DFT-r2SCAN run on calcium platinum silicide Ca3Pt7Si2 (R-3m, #166) finished: bare plasma frequency ωpl = 4.63 eV, Fermi-surface rms average of vF = 6.88 ×10⁵ m/s, bulk resistivity × electron mean free path = 16.7 ×10⁻¹⁶ Ω m², minimum plasma energy ħω_p = 3.51 eV, maximum Drude plasma frequency = 6.29 eV, ρλ product along the best axis = 9.63 ×10⁻¹⁶ Ω m²
DFT-r2SCAN run on PuIn3 intermetallic (Pm-3m, #221) finished: net spin moment = 0.00 μB/atom
DFT-r2SCAN run on BaLaAu2Zn2 intermetallic (P-3m1, #164) finished: bulk modulus = 56 GPa
r2SCAN+rVV10 run on C41H35FeNP2 (P1, #1) finished: electron effective mass for density of states calculations = 7.5 mₑ, effective density of states at the conduction band edge at 300 K = 5.1e+20 cm^-3, energy separation to the next conduction band = 0.01 eV, hole effective mass = 25 mₑ, density of states effective mass of holes = 11 mₑ, effective density of states in the valence band at 300 K = 8.9e+20 cm^-3
DFT-r2SCAN run on Ru2TiSn intermetallic (P4/mmm, #123) finished: maximum ρλ over the transport axes = 475 ×10⁻¹⁶ Ω m²
r2SCAN+U run on MgCoSi2O6 (C2/c, #15) finished: V/N = 10.2 A^3/atom
DFT-r2SCAN run on hafnium nickel arsenide HfNiAs2 (P4/nmm, #129) finished: V/N = 15.9 A^3/atom
r2SCAN+rVV10 run on rubidium uranium plutonium selenide Rb2UPuSe4 (P2/m, #10) finished: V/N = 31.9 A^3/atom
DFT-r2SCAN run on cerium samarium nitride CeSmN2 (R-3m, #166) finished: net magnetic moment excluding Sm 4f moments = 0.00 μB per formula unit
DFT-r2SCAN run on sodium manganese chromium sulfide Na3Mn3CrS8 (R-3m, #166) finished: maximum ρλ over the transport axes = 145 ×10⁻¹⁶ Ω m², current spin polarization = 100 %
DFT-r2SCAN run on TiVMoZn intermetallic (P4mm, #99) finished: interband contribution to ε2 at 0.5 eV = 67, interband contribution to ε2 at 0.75 eV = 44, interband contribution to ε2 at 1 eV = 36, interband contribution to ε2 at 1.25 eV = 35, interband contribution to ε2 at 1.5 eV = 32, interband contribution to ε2 at 2 eV = 31
DFT-r2SCAN run on Cu3TeS3Cl (R3m, #160) finished: second-order elastic constant C11 = 96.8 GPa, second-order elastic constant C12 = 42.2 GPa, second-order elastic constant C13 = 38.8 GPa, second-order elastic constant C33 = 110 GPa, second-order elastic constant C44 = 8.7 GPa, second-order elastic constant C14 = -4.7 GPa
DFT-r2SCAN run on ScIr2Al intermetallic (P4/mmm, #123) finished: heat of formation = -1.07 eV/atom
DFT-r2SCAN run on yttrium nickel copper antimonide Y2Ni4CuSb3 (P-4m2, #115) finished: mean atoms-in-molecules (AIM) charge on Y = 1.74 e, mean atoms-in-molecules (AIM) charge on Ni = -0.47 e, mean atoms-in-molecules (AIM) charge on Cu = -0.21 e, mean atoms-in-molecules (AIM) charge on Sb = -0.46 e
r2SCAN+rVV10 run on cesium thallium plutonium selenide CsTlPuSe3 (P21/m, #11) finished: Vzz at the Cs nucleus = -11.7 ×10²¹ V/m², Cs-site field-gradient asymmetry parameter = 0.05, Cs NQCC (absolute value) = 0.972 MHz, max. NQR freq. (Cs) = 0.208 MHz, Vzz at the Tl nucleus = -8.01 ×10²¹ V/m², Tl-site field-gradient asymmetry parameter = 0.15
DFT-r2SCAN run on HfGa3 intermetallic (Pm-3m, #221) finished: first-neighbor distance r(Hf–Ga) = 2.87 Å